With r2SCAN, we obtain for AgPt$_{7}$ (space group Fm$\bar{3}$m, no. 225) an elastic modulus c$_{11}$ of 321 GPa, an elastic modulus c$_{12}$ of 214 GPa and an elastic modulus c$_{44}$ of 85.6 GPa.
Calculations on Ce$_{2}$Na$_{2}$Cl$_{7}$ (space group Imm2, no. 44) with r²SCAN+U yield a net magnetization of 0.27 μ_B/atom.
With r2SCAN, we obtain for Y$_{4}$N$_{2}$Se$_{2}$S (space group C2/m, no. 12) a distance between the nearest yttrium and nitrogen atoms of 2.14 Å, a distance between the nearest yttrium and sulfur atoms of 2.82 Å and a distance between the nearest yttrium and selenium atoms of 2.84 Å.
Calculations on AlPd$_{14}$Fe (space group P4/mmm, no. 123) with r2SCAN yield a ρλ figure of merit along the worst transport axis of 10.9 ×10⁻¹⁶ Ω m² and a spin polarisation of the current of 19 %.
Calculations on RuTi$_{4}$Zr (space group C2/m, no. 12) with r2SCAN yield an interband ε$_{2}$ averaged over 800–2500 nm of 39.
With r2SCAN, we obtain for Zn$_{3}$Pt$_{2}$NiY$_{3}$ (space group P$\bar{6}$2m, no. 189) a N(E$_{F}$) including spin-orbit coupling of 0.68 per eV per atom and a cohesive energy including spin-orbit coupling of 4.33 eV per atom.
With r2SCAN, we obtain for CuScP$_{2}$ (space group Fmm2, no. 42) an absorption cross section per unit volume of a small sphere in water from 400 to 700 nm of 11 μm²/μm³ and an absorption cross section per unit volume of a small sphere in water from 700 to 1350 nm of 4.2 μm²/μm³.
Calculations on MoTa$_{3}$ (space group P2$_{1}$/m, no. 11) with r2SCAN yield a shear modulus of 74.5 GPa, a Young's modulus (Y) of 200 GPa, a Poisson ratio (ν) of 0.35, a ρ$_{calc}$ of 15.3 g/cm³, a bulk modulus under hydrostatic loading of 217 GPa and an elastic anisotropy (universal index) of 0.22.
Calculations on Ag$_{2}$Sb$_{3}$Te$_{3}$Se$_{2}$ (space group I4/mmm, no. 139) with r²SCAN+rVV10 yield an interband contribution to ε$_{2}$ at 0.5 eV of 48, an interband contribution to ε$_{2}$ at 0.75 eV of 28, an interband contribution to ε$_{2}$ at 1 eV of 22, an interband contribution to ε$_{2}$ at 1.25 eV of 20, an interband contribution to ε$_{2}$ at 1.5 eV of 17 and an interband contribution to ε$_{2}$ at 2 eV of 15.
With r²SCAN+rVV10, we obtain for C$_{3}$H$_{9}$ClN$_{2}$O$_{2}$ (space group P2$_{1}$, no. 4) a bulk modulus of 20 GPa.
With r2SCAN, we obtain for Cu$_{4}$Zr$_{3}$Si$_{2}$ (space group P$\bar{6}$2m, no. 189) a perceptual lightness L* of 78, an a* (CIELAB colour) of -1, a CIELAB b* (+ yellow, − blue) of 0.00 and a CIELAB chroma C* of 1.
Calculations on MoNa$_{2}$CsF$_{6}$ (space group P2$_{1}$/c, no. 14) with r²SCAN+U yield a conduction-band density-of-states effective mass of 0.36 m0, an effective DOS N$_{c}$ (T = 300 K) of 5.5e+18 cm^-3, a CB1–CB2 separation within the CBM spin channel of 1.05 eV, an energy offset to the CBM of the other spin channel of 0.10 eV, an effective mass (holes) of 41 m0 and a valence-band density-of-states effective mass of 15 m0.
With r²SCAN+rVV10, we obtain for Ag$_{2}$Pt(NH$_{3}$)$_{4}$(C$_{2}$O$_{4}$)$_{2}$ (space group P2$_{1}$/c, no. 14) a number of 2p electrons per oxygen atom in filled states of 4.6, an oxygen 2p band centre (filled states only, valence band top at zero) of -5.30 eV, a number of 2p electrons per nitrogen atom in filled states of 4.3, a nitrogen 2p band centre (filled states only, valence band top at zero) of -6.59 eV, a number of 1s electrons per hydrogen atom in filled states of 0.4 and a hydrogen 1s band centre (filled states only, valence band top at zero) of -8.01 eV.
With r2SCAN, we obtain for barium gallate (space group Cc, no. 9) an elastic modulus c$_{44}$ of 37.0 GPa, an elastic modulus c$_{55}$ of 40.8 GPa, an elastic modulus c$_{66}$ of 23.4 GPa, an elastic modulus c$_{15}$ of -12.1 GPa, an elastic modulus c$_{25}$ of -5.6 GPa and an elastic modulus c$_{35}$ of -8.9 GPa.
With r2SCAN, we obtain for CoFe$_{14}$V (space group Cmmm, no. 65) a D(E$_{F}$) of 0.55 per eV per atom.
Calculations on AcMoB$_{2}$O$_{6}$ (space group R$\bar{3}$, no. 148) with r²SCAN+U yield a μ_0M_s of 0.28 T.